Calculated properties

r²SCAN run on Co substituting for Si at the Σ9 (221)[1-10] symmetric tilt grain boundary in fluorite CoSi2, substituting on the most open Si site, one antisite atom per 1.27 nm² (remark: not checked against measurements; a lower, rearranged form isn't counted; the antisite atom relaxes over 1 Å off that site) finished: impurity segregation energy with respect to a substitutional lattice site in bulk CoSi2 (negative if bound) = 0.23 eV